clean Co(0001) surface, surface Co atom (bonded to 9 Co, and to I of the adsorbate; level with the adsorbate-free surface's top heavy atom; one of 6 alike) beside reacted SiH2I2 (split into SiH (on Co), H (on Co) and 2 × I (on Co)), θ = 1.19 nm⁻² / PBEsol ΔSCF on r2SCAN+rVV10 geometries (remark: its lab check passed, but had no case like this; its calibration, in a metal, may not carry over; other products may be lower; about the mean of a spin-split line) / Co 2p3/2 binding energy (referenced to the Fermi level, calibrated to one measured line) 778.18 eV
adsorbate-free CoSi2(111) cut to expose an intact Si-Co-Si sandwich layer, surface Co atom (bonded to 7 Si, and to C of the adsorbate; 0.3 Å below the adsorbate-free surface's top heavy atom) beside reacted W(CO)6 (split into C5O5W (on Co and Si) and CO (on Co)), θ = 0.91 nm⁻² / r2SCAN ΔSCF on r2SCAN+rVV10 geometries (remark: its lab check passed, but had no case like this; its calibration, in a metal, may not carry over; other products may be lower) / Co 2p3/2 binding energy (referenced to the Fermi level, calibrated to one measured line) 779.08 eV